Computed values

- diamond cubic Si (Fd-3m), (Ga$_{\mathrm{Si}}$ + Cr$_{\mathrm{i}}$) complex, defect charge 0, electron spin 5/2, point symmetry close to C_3v: r²SCAN on HSE06 geometries total spin population on the Cr atoms 3.74 electrons, total spin population on the Ga atoms 0.07 electrons, total spin population on the Si atoms 1.19 electrons
- rutile GeO$_2$ (P4$_2$/mnm), point defect Cr$_{\mathrm{Ge}}$, charge +1, spin 1/2, about D2h symmetry: DFT-HSE06 total spin population on the Cr atoms 1.29 electrons, total spin population on the Ge atoms 0.04 electrons, total spin population on the O atoms -0.33 electrons